First-principles data

Cu2NiO3 (Pmmn), (010) surface, 4.7 Å film by hybrid DFT (HSE06) (remark: not the ground state; doubtful) => work function φ 4.55 eV
tetragonal Ti4IrCu (#123), (110) surface plane, 6.4 Å thick layer by r2SCAN+SOC => work function φ 4.02 eV
orthorhombic YAsSe (#62), (010) surface plane, 5.8 Å thick layer by DFT-PBEsol => work function φ 4.69 eV
Ti2C, (100) surface slab, ≈10 Å thick, Ti → Ta substitution at the outermost Ti sites by HISS => work function φ 3.57 eV
cubic TaMo3 (#225), (110) surface plane, 13.4 Å thick layer by DFT (r2SCAN) => work function φ 4.52 eV
Ca2Cu2Sn (C2/c), (010) surface, 8.4 Å film by DFT-PBEsol => work function φ 3.23 eV
tetragonal BaIn4Ge2 (#136), (001) surface plane, 11.2 Å thick layer by hybrid DFT (HSE06) => work function φ 3.77 eV
tetragonal LaRhSiN (#129), (100) surface plane, 7.9 Å thick layer by rMGGAC => work function φ 3.04 eV
tetragonal KFeAs (#129), (100) surface plane, 9.6 Å thick layer by DFT-PBEsol => work function φ 2.43 eV
tetragonal In3Ga2Te5 (#139), (110) surface plane, 12.1 Å thick layer by r2SCAN+SOC => work function φ 4.51 eV
Ti4Co3 (P63/m), (0001) surface, 10.5 Å film by DFT-PBEsol => work function φ 4.06 eV
cubic MnFeAs (#216), (110) surface plane, 5.7 Å thick layer by PBEsol+SOC (remark: doubtful) => work function φ 4.52 eV